DFT results

PET-OMat-S (machine-learned potential) run on IrO2 (P42/mnm), Sr substituting for Ir, 1 in 8 finished: substitution energy E_sub = -2.16 eV
DFT-r2SCAN run on Heusler Co₂MnGa (Fm-3m), point defect Zn_Mn, substituted fraction x = 1/8 finished: substitution energy E_sub = 0.73 eV
DFT (LDA) run on antimony sulphoiodide (SbSI) (C2/m), point defect Se_I, substituted fraction x = 1/12 (remark: doubtful: it includes the strain energy of another functional's geometry) finished: substitution energy E_sub = 1.88 eV
PET-OMat-S (machine-learned potential) run on HfCr₃ (C2/m), point defect Ti_Hf (16-fold site), substituted fraction x = 1/9 finished: substitution energy E_sub = 0.05 eV
DFT-HSE06 run on HfNiP (Pnma), point defect Y_Hf, substituted fraction x = 1/8 finished: substitution energy E_sub = 0.09 eV
DFT-PBEsol run on delafossite PdCoO₂ (R-3m, no. 166), Na on the Co site, substitution level 1/7 finished: substitution energy E_sub = 0.83 eV
DFT-r2SCAN run on cubic tantalum(IV) carbide, point defect Na_Ta, substituted fraction x = 1/27 (remark: doubtful) finished: substitution energy E_sub = 2.69 eV
r²SCAN+D3(BJ) run on Hg₂Zn₅Se₇ (Imm2), point defect Cu_Hg, substituted fraction x = 1/4 (remark: doubtful: it includes the strain energy of another functional's geometry) finished: substitution energy E_sub = 0.53 eV
DFT-HSE06 run on germanium(IV) selenide (GeSe₂) (Fdd2), point defect C_Ge (site 1 of 2), substituted fraction x = 1/12 (remark: doubtful: it includes the strain energy of another functional's geometry) finished: substitution energy E_sub = 3.38 eV
N12 run on Zr₆IrSn₂ (P-62m), point defect Ga_Sn, substituted fraction x = 1/6 (remark: doubtful: it includes the strain energy of another functional's geometry) finished: substitution energy E_sub = 0.38 eV
DFT (LDA) run on Rb₂AuCl (R-3m), point defect Se_Cl, substituted fraction x = 1/7 finished: substitution energy E_sub = 3.58 eV
MACE-MPA-0 (machine-learned potential) run on ordered Ga₀.₃₇₅Al₀.₆₂₅As₀.₈₇₅Sb₀.₁₂₅ (Cm), point defect Sn_Ga (site 2 of 3), substituted fraction x = 1/6 finished: substitution energy E_sub = 0.85 eV